AlNi3Ca2Si4 in P-4m2, neutral silicon vacancy (V_{Si}) (site 3 of 3), 30-atom simulation cell | PBEsol | density of states within about 0.4 eV of the Fermi level 0.476 states/eV per atom
RhIrSrO6 in P312, neutral hydrogen at an interstitial site (H_{i}), 27 atoms per supercell, pure elements as reference | PBEsol (remark: doubtful) | defect formation energy -1.1 eV
Zn3Mg2STe4 in R3m, (11-20) facet, slab thickness = 6.4 Å | r2SCAN | surface energy 0.4 J/m2
PbScBa6O2 in Fm-3m | r2SCAN | shear modulus (Hill average) 16.83 GPa | Young's modulus (Hill average) 42.94 GPa | energy of mixing from Ba3ScO and Ba3PbO in the Pm-3m structure 50.76 meV/atom | Poisson's ratio (Hill average) 0.276 | longitudinal speed of sound in a polycrystal 3.158 km/s | transverse speed of sound in a polycrystal 1.757 km/s
PbScIO6 in P312, neutral copper at an interstitial site (Cu_{i}), 27-atom simulation cell | PBEsol (remark: doubtful) | calculated widest gap near the Fermi level 0.885 eV
MnCuSrTe3 in P2_1/m, neutral tellurium vacancy (V_{Te}) (next to 3 Cu and 1 Mn), 24-atom simulation cell | PBEsol+DMFT | largest lasting moment of a d shell in the paramagnet 4.045 μB | largest instantaneous moment of a d shell 4.134 μB
ZnTi4GeC2 in P-6m2 | PBEsol | energy of formation -0.8 eV/atom
Ag2GeS3 in P21/c | r2SCAN | hole mass (harmonic mean over directions) 1.446 m_e
AlGa3In4Se8 in P-42m, zinc atom occupying an indium lattice site (Zn_{In}), sublattice concentration 1/8 | PBEsol | density of states within about 0.4 eV of the Fermi level 0.082 states/eV per atom
InSc2Se in P6_3/mmc, (11-20) facet, slab thickness = 7.3 Å | HSE06 | calculated band gap 0.0 eV
Ni2PdS4 in I4_1/amd, neutral sulfur vacancy (V_{S}), 28 atoms per supercell, pure elements as reference | r2SCAN | defect formation energy 1.3 eV
Cu2BaTe2 in Pnma, (010) facet, slab thickness = 8.8 Å | PBEsol | calculated band gap 1.0 eV